DFT results

## CaLiCl3 (R3c, #161)
DD-PBE0 results
calculated band gap: 8.90 eV

## Ti2AsS2 (C2/m, #12)
HSE06+D3(BJ) results
calculated band gap: 0.00 eV

## WK3O3F3 (R3, #146)
r2SCAN results
calculated band gap: 5.05 eV
experiment: WK3O3F3 (phase not stated): band gap = 4.3 eV (single crystal, inter-band transition energy)

## Au3ScY2O6 (C2/m, #12)
HSE06 results
calculated band gap: 3.38 eV